formula & case & method & remark & result \\
\hline
bare Ru(0001) surface & band of the Si-C stretch of CH3 bonded to Si (the lower in wavenumber of 2 such; one mode per cell) at the reacting site after the step SiMe3* → SiMe2* + Me* (earlier: SiMe3(NMe2) dissociates at its bond to NMe2), computational cell 1.0 nm² in area & PBEsol & the product may have lower forms & mean length of the bonds involved in the stretch 1.934 angstrom \\
hydroxylated SnO₂(110) surface of rutile carrying 4.7 terminal plus 4.7 bridging OH per nm² & surface O atom (bonded to 2 Sn, and to Ga of the adsorbate; 0.7 Å below the adsorbate-free surface's top heavy atom) beside the adsorbed product of the step O-H* + GaEt3 → O-GaEt2* + C2H6, θ = 0.78 nm⁻² & HSE06 ΔSCF on r²SCAN+rVV10 geometries & its lab check passed, but had no case like this; the product may have lower forms & E_B(O 1s) (adsorbate-free surface E_vac = 0, calibrated to one experimental line) 536.02 eV; binding energy offset of the oxygen 1s photoemission peak from the substrate's own peak -0.02 eV \\